DFT results

At the r2SCAN ΔSCF on r2SCAN+rVV10 geometries level, a surface Hf atom (bonded to 6 O, and to F of the adsorbate; 1.3 Å below the adsorbate-free surface's top heavy atom) beside reacted HF (split into F (on Hf) and H (on O)) on bare monoclinic HfO2(-111) (coverage 0.76 per nm²) (remark: its lab check passed, but had no case like this; its calibration, in a metal, may not carry over; other products may be lower; less sure for a transition metal in a compound) shows a core-level Hf 4f7/2 binding energy (from the vacuum level of the adsorbate-free surface, calibrated to one measured line) of 21.53 eV.